DFT results

DD-r2SCAN run on cubic Y2O3, hafnium-for-yttrium substitution paired with a germanium-for-yttrium substitution, lowest formation energy configuration for each q (remark: not checked against measurements) finished: lowest principal elastic dipole moment at charge 0 (positive sign: defect expands the lattice) = -9.2 eV, middle principal value of the elastic dipole tensor P_ij at q = 0 (positive = expands the crystal) = -2.3 eV, largest eigenvalue of the defect force-dipole tensor at charge 0 (positive when the defect expands the lattice) = -0.5 eV
DD-PBE0 on HSE06 geometries run on alpha-quartz SiO2 [P3221], C on O's site next to interstitial K, charge 0, spin 1/2, about C1 symmetry, nucleus: C with 3 Si at 1.82 to 1.84 Å, part of the defect and with the most spin finished: isotropic HFCC for ¹³C = 69.9 MHz, anisotropic ¹³C HFC A_aniso (A∥ = A_iso + 2A_aniso) = 69.1 MHz, spin-up minus spin-down electron count in the atom's Voronoi cell = 0.837 electrons
DD-r2SCAN run on cubic diamond (C), substitutional rhenium impurity, net magnetization 2 μB (q = +1), 1 μB (q = 0) (remark: such values missed their lab check) finished: vertical luminescence energy for conduction-band electron capture, initial defect charge +1 = 3.81 eV, vertical optical ionization energy, electron to the conduction band, initial charge state 0 = 3.88 eV, vertical emission energy for radiative hole capture at charge state 0 = 1.70 eV, vertical excitation energy from the VBM to the defect level, initial charge state +1 = 1.78 eV
PBE0-D3(BJ)//ωB97X-D3(BJ) run on gas-phase ion-pair formation e⁻ + Ge(NMe2)3 → Ge(NMe2)2⁻ + NMe2⁺ (rearranged) + e⁻ (remark: not checked against measurements) finished: thermodynamic threshold (T = 0 K) = 6.83 eV
HISS run on near-interface V_O–F complex for a-Al2O3 on SnO(001), distance from interface 1 into the amorphous Al2O3: 1.1 Å (remark: one site in one model; includes a wider rearrangement of the stack; not checked against measurements) finished: binding energy with respect to atomic F (positive = exothermic binding), q = 0 → 0 = 4.95 eV
DFT-HSE06 run on zinc blende GaAs, tellurium-for-arsenic substitution paired with an oxygen-for-arsenic substitution, charge +1, spin 1/2, about C1 symmetry, nucleus: As with 4 Ga at 2.42 to 2.46 Å, 2.46 Å from the atom with the most spin (remark: this charge is never the stable one) finished: ⁷⁵As nuclear quadrupole coupling constant = -17.4 MHz, asymmetry parameter η = 0.44, spin-up minus spin-down electron count in the atom's Voronoi cell = 0.055 electrons, spin-up minus spin-down s occupation in the atom's PAW sphere = 0.004 electrons, atomic p spin population ρ_p (PAW sphere) = 0.021 electrons, N_d↑ − N_d↓ in the atom's PAW sphere = 0.002 electrons
HSE06-D3(BJ)//r2SCAN+rVV10 run on slab of Ge(110) whose top-layer atoms are each capped with one H, etch step (*Ge)(*GeH)Ge(OH)2 + H2O(g) + H2O(g) → (*Ge)Ge(OH)3 + *GeH2 + H2O(g) (H2O breaking the Ge-Ge chain bond, with a second H2O as the proton's relay; once the site has reacted with 1 H2O), simulation cell of 1.36 nm² (remark: not checked against measurements) finished: pre-reaction coadsorption energy of the two molecules (negative values indicate binding) = -0.91 eV, ΔE (separated reactants → separated products) = 0.65 eV, ΔE on going from isolated reactants to isolated products at the preferred site among those tested = 0.58 eV, reaction energy from separated reactants to adsorbed products = 0.33 eV, energy required to desorb the volatile reaction product = 0.33 eV
DFT-r2SCAN run on amorphous multicomponent oxide with In, Ga and Zn cations in a mole ratio of 3:1:1, Ga atom (bonded to 4 O; 3.14 Å from the defect) at interstitial H (charge -1; as H on metal; nearest metals Zn at 1.7 Å, In at 1.8 Å, Zn at 2.8 Å, Ga at 3.1 Å and In at 3.2 Å) (remark: such values missed their lab check; a learned potential made the glass; usually not the lowest form at this charge) finished: ⁷¹Ga quadrupole coupling constant (C_Q) = 15.1 MHz, electric field gradient asymmetry parameter = 0.58